{"formula": "AlGaNP(112̄0) surface", "sg": "#160", "case": "8.7 Å film", "xc": "PBE+D4", "electron affinity [eV]": 4.40}
{"formula": "Cd3ZnS2Se2", "sg": "R3m", "case": "neutral S vacancy (next to 3 Cd and 1 Zn), 32-atom cell, from the pure elements", "xc": "GGA-PBEsol", "defect formation energy [eV]": 3.05}
{"formula": "Sn₂CuAu(010) surface", "sg": "#44", "case": "5.2 Å film", "xc": "GGA-PBEsol", "surface energy [J/m²]": 1.13}
{"formula": "rutile TiO₂(001) surface", "sg": "#136", "case": "7.4 Å film", "observed": "TiO2 (rutile, P42/mnm): electron affinity 4 eV (single crystal, vacuum-reduced n-type, derived using Au work function 4.9 eV, Au Schottky barrier height)", "xc": "GGA-PBE", "electron affinity [eV]": 4.10}
{"formula": "nickeline (NiAs)", "sg": "#194", "case": "neutral V_Ni center, 32-atom cell, Ni-rich", "xc": "GGA-PBE", "defect formation energy [eV]": 0.72}
{"formula": "BTaO₄(110) surface", "sg": "#141", "case": "13.2 Å film", "xc": "HSE06@PBE", "ionization potential [eV]": 9.27}
{"formula": "SnGeO₄", "sg": "#13", "case": "neutral V_Ge center, 24-atom cell, from the pure elements", "xc": "DFT-LDA", "remark": "doubtful: it includes the strain energy of another functional's geometry", "defect formation energy [eV]": 12.45}
{"formula": "AlMnO₃", "sg": "#2", "case": "Zn_Mn center, 1 in 6", "xc": "AM05", "net spin moment of the cell [μB]": 3, "largest spin moment on one atom [μB]": 3.549}